{"compound": "B2 PdCu", "space_group": "Pm-3m", "system": "-1.5% biaxial strain in the (110) plane", "method": "DFT (PBE)", "remark": "doubtful", "density of states within about 0.2 eV of the Fermi level [states/eV per atom]": 0.668, "mean in-plane stress, positive in tension [GPa]": -4.605}
{"compound": "TiMoVC2", "space_group": "R3m", "method": "DFT (LDA)", "density of states within about 0.2 eV of the Fermi level [states/eV per atom]": 0.411}